Calculations on IrTaO4(001) (#12) (12.7-Å-thick slab) with hybrid DFT (HSE06) yield an average nearest-neighbor distance of 1.908 Å, a z_max − z_min of the slab's atomic positions of 10.86 Å and a shortest interatomic distance d_min of 1.767 Å. With hybrid DFT (HSE06), we obtain for the (110) surface of GaAlAsSb (Pmc21) (14.4 Å film) an average nearest-neighbor distance of 2.491 Å, a z_max − z_min of the slab's atomic positions of 12.82 Å and a shortest interatomic distance d_min of 2.362 Å. Calculations on NiCoFeMn(11-20) (#156) (6.1-Å-thick slab) with DFT (PBEsol) (remark: doubtful: the cells may differ in a second way, such as a distortion that only some of them made, so their differences needn't come from the stated change) yield an average nearest-neighbor distance of 2.344 Å and a z_max − z_min of the slab's atomic positions of 5.754 Å. Calculations on the (100) surface of GaAl4P2As3 (I-4m2) (5.9 Å film) with hybrid DFT (HSE06) yield an average nearest-neighbor distance of 2.393 Å, a z_max − z_min of the slab's atomic positions of 4.447 Å and a shortest interatomic distance d_min of 2.337 Å.